Formula; Symmetry; System; Method; Bandgap computed using the RPBE functional [eV]
CuBeGaSe3; Cm; compare: mixture; RPBE; 0.45